DFT results

aqueous cleavage of the Ga-N bond of GaF2(H2O)-NHGa(OH)2(H2O) (a cluster model of GaN) by H2O2 (keeping its O-O bond), plus 3 explicit H2O, etchant conc. 1 M, route beginning with attachment of the incoming group to the metal by ωB97M-V/SMD//B3LYP-D4 (remark: this method missed its lab check; the change with temperature is unreliable; the metal has fewer neighbors than in many solids, so may react far more easily than its film; the metal may hold too few waters; ωB97M-V's barriers on metals are below measured ones; forms with a further bridge, which can be much lower, were left out) → Gibbs energy barrier at 80 °C (largest rise from the reactants or any minimum reached first) 75.6 kJ/mol, log10 of the Eyring rate per bond in s⁻¹ (80 °C, 1 mol/L of etchant) 1.7